crystal	symmetry	functional	volume [Å³/atom]
CdSn2Te4	R-3m	r²SCAN+rVV10	30.8